Simulation summary

P on the Al sublattice at the Σ5 (310)[001] symmetric tilt GB of θ-phase CuAl₂, Al-site substitution at the loosest site, GB area per solute 0.91 nm² / r2SCAN meta-GGA (remark: not checked against measurements) / segregation energy from a substitutional site in bulk CuAl2 (negative if bound): -0.51 eV
Cl substituting for Cu at the metastable form of the coincidence interface of Al-terminated θ-CuAl2(001) with N-terminated WC-type TaN(0001), 1.08 nm² of interface per solute atom, surface cell ratio 3:15, relative rotation 15°, residual TaN strain 0.1% / -3.7% / RPBE (remark: not checked against measurements; an idealized interface, with no sites tried inside the TaN; the clean interface may be only metastable; a lower structure may exist; the solute relaxes over 1 Å off that site) / segregation energy from a substitutional site in bulk CuAl2 (negative if bound) (most stable site): -2.36 eV
Cl substituting for Al at the coincidence interface of Al-terminated θ-CuAl2(001) with O-terminated α-quartz SiO2(0001), substituting for Al 0.3 Å from the interface plane, one solute atom per 1.08 nm², matched at 3:5 surface cells, rotated by 15°, SiO2 strained by 3.5% and -0.4% / r2SCAN meta-GGA (remark: not checked against measurements; an idealized interface, with no sites tried inside the SiO2; the partner has distorted) / segregation energy from a substitutional site in bulk CuAl2 (negative if bound): -2.18 eV